First-principles data

## TlLaCdCl6 (P-31c)
r2SCAN+rVV10 results
cadmium electric field gradient (V_zz): -0.45 ×10²¹ V/m²
asymmetry parameter η of the Cd EFG tensor: 0.00
chlorine electric field gradient (V_zz): 5.26 ×10²¹ V/m²
asymmetry parameter η of the Cl EFG tensor: 0.90
Cl quadrupolar coupling magnitude: 10.4 MHz
max. NQR freq. (Cl): 5.86 MHz

## Pu1 Se8 Tl4 U3 (R-3m)
r2SCAN+rVV10 results
absolute value of the spin moment μ_S at the U site (SOC included): 2.42 μB
absolute value of the spin moment μ_S at the Pu site (SOC included): 4.76 μB
net μ_spin (SOC): 7.75 μB per formula unit